Task: estimate the B3PW91 result for rhombohedral AlRhF6 (R-3) (-1.5% uniaxial strain along [1-100]).
Answer: calculated band gap 4.54 eV

Q: What does HSE06 give for tetragonal ordered In0.5Al0.5P (P-4m2)?
A: The calculated band gap is 2.13 eV.
In the lab, In0.5Al0.5P (alloy, F-43m) shows a smallest direct gap of 2.61 eV (film, 6e+17 carriers per cm³, p-type cladding layer in laser structure, photoreflectance).

Task: estimate the HISS result for monoclinic Ca2Bi2AlBO8 (Cm).
Answer: calculated band gap 4.76 eV

Q: What does HSE06 give for MgBr2 (I-42d)?
A: The calculated band gap is 5.50 eV.
Experiment gives MgBr2 (P-3m1) a band gap of 8.2 eV.

Q: What does GW (G0W0@r2SCAN) give for Hg2SeS (P1)?
A: The calculated band gap is 2.05 eV.

Q: What does HSE06 give for MgAl2B6 (P6/mmm)?
A: The calculated band gap is 0.00 eV.

Task: estimate the SCAN0 result for zinc-blende BP (-1.6% uniaxial strain along [001]).
Answer: calculated band gap 2.51 eV
Measurements on unstrained BP (zinc blende, F-43m) find a band gap of 2.0 eV.

Q: What does HSE03 give for orthorhombic CaTi2N3 (Immm)?
A: The calculated band gap is 0.00 eV.

Q: What does r2SCAN0 give for monoclinic Ir2SbAsSe2 (P21) (-1.5% uniaxial strain along [001])?
A: The calculated band gap is 2.57 eV.

Q: What does HSE06 give for trigonal ZrSn2SSe5 (P3m1)?
A: The calculated band gap is 1.30 eV.

Q: What does MS-PBEl give for tetragonal Ni2B (I4/mcm)?
A: The calculated band gap is 0.00 eV.
Measurements on Ni2B (I4/mcm) find a band gap of 0 eV (metallic, no gap).

Task: estimate the HSE06 result for orthorhombic InAl2NP2 (Imm2) (at 8 GPa).
Answer: calculated band gap 2.05 eV

Q: What does HSE06 give for monoclinic RbKZnSn (P21/m) (+2.4% biaxial strain in the (001) plane) (remark: doubtful: the k-points may have missed a band edge, or a crossing of bands)?
A: The calculated band gap is 0.72 eV.

Q: What does HSE06 give for trigonal CoNi3Mn2 (P3m1)?
A: The calculated band gap is 0.00 eV.

Q: What does HSE12 give for Zr4PdPtSi4 (C2/m)?
A: The calculated band gap is 0.00 eV.

Task: estimate the LDA result for monoclinic VH4O2BrCl (Cm) (remark: not the ground state).
Answer: calculated band gap 0.61 eV

Q: What does HSE06 give for K2NaLiZn2Se4 (C222)?
A: The calculated band gap is 2.46 eV.

Q: What does HSE06 give for rhombohedral NiPtCl6 (R-3)?
A: The calculated band gap is 2.41 eV.

Task: estimate the r2SCAN0 result for chalcopyrite CuGaSe2 (at 0.5 GPa).
Answer: calculated band gap 2.26 eV
As measured, CuGaSe2 (I-42d) at ambient pressure has a band gap of 1.68 eV (bulk).

Q: What does HSE06 give for monoclinic Cs2CaCd2Se4 (C2/m)?
A: The calculated band gap is 2.49 eV.

Task: estimate the HISS+SOC result for orthorhombic YAlO3 (Pmc21).
Answer: calculated band gap 6.95 eV

Q: What does HSE06 give for Ru2Ni4AlGe5 (I4/mmm)?
A: The calculated band gap is 0.00 eV.

Task: estimate the LDA result for tetragonal Li2MgZnBi2 (P-4m2).
Answer: calculated band gap 0.00 eV

Q: What does HSE06 give for rutile (TiO2)?
A: The calculated band gap is 3.36 eV.
In the lab, TiO2 (P42/mnm) shows a band gap of 3.0 eV (rutile).